the reaction Ir(Cp)* + O* → Ir(cyclo[CCHCHCHCH])* + OH* on Ir(100) by optB88-vdW//rev-vdW-DF2 (remark: the same calculation in rev-vdW-DF2 missed its lab check) → barrier height from the separately adsorbed reactants 1.54 eV
the reaction Ru(hfac)2(CO)2* + O* → Ru(CF3C(O)CC(CF3)O)(hfac)(CO)2* + OH* on Ru(0001) precovered with 5.0 O per nm², 1.59 nm² cell, hfac: hexafluoroacetylacetonate by RPBE//rev-vdW-DF2 → barrier height from the separately adsorbed reactants 1.98 eV
RhHF5* + H* → RhF5* + H2* on Rh(111) by optB88-vdW//rev-vdW-DF2 (remark: the same calculation in rev-vdW-DF2 missed its lab check; the path's real top is probably higher; probably too high; only an estimate, as no saddle converged) → barrier height from the separately adsorbed reactants 0.27 eV